Calculated properties

Within MACE-MPA-0 (machine-learned potential), lithium niobate-type ZnGeO₃ is found to have a volume of 10 Å³ per atom.

Mg₃Zn₃S₅Se [No. 156] was studied in PET-OMAD-S (machine-learned potential), where its volume equals 21 Å³ per atom.

Within MACE-MPA-0+D3(BJ) (machine-learned potential), MgZnPt₂O₆ [No. 146] is found to have a volume of 11 Å³ per atom.

Within OFR2, NbZn [P4/mmm] is found to have a volume of 16 Å³ per atom.

AcCuF₆ [No. 12] (P = 2.5 GPa) was studied in HSE06, where its volume equals 12 Å³ per atom.

Within TPSS, CaZrZnGa [F-43m] is found to have a volume of 20 Å³ per atom.

Mg₂TeO₅ [No. 63] was studied in rMS-RPBEl, where its volume equals 13 Å³ per atom.

Within r2SCAN, SrCa₂NAs [No. 123] is found to have a volume of 23 Å³ per atom.

Within HSE06, Ta₃W₂Co [No. 123] is found to have a volume of 16 Å³ per atom.

Within PBEsol, Hf4CN2 [I4/mmm] is found to have a volume of 13 Å³ per atom.

Within HISS, Sc₄In₂AsTe [No. 65] is found to have a volume of 24 Å³ per atom.

Within rSCAN, Rh2ZnAl [Fm-3m] is found to have a volume of 13 Å³ per atom.